Calculated properties

| Formula | Symmetry | Method | Energy of formation [eV/atom] |
|---|---|---|---|
| Eu2MgSi2O7 | P-421m | r2SCAN | -3.2 |
| CsCaPS4 | P21/m | r2SCAN+rVV10 | -1.4 |
| rhombohedral Ba6Re2ON6 | R-3, #148 | r2SCAN | -1.1 |
| orthorhombic MnThSe3 | Cmcm, #63 | r2SCAN | -1.6 |
| monoclinic LiNd2OsO6 | P21/c, #14 | r2SCAN | -2.7 |
| Ba3Ti2O6 | I4/mmm | r2SCAN | -3.1 |
| rhombohedral Hf4C3 | R-3m, #166 | r2SCAN | -1.0 |
| tetragonal AuAlSe2 | P42/m, #84 | r2SCAN+rVV10 | -0.6 |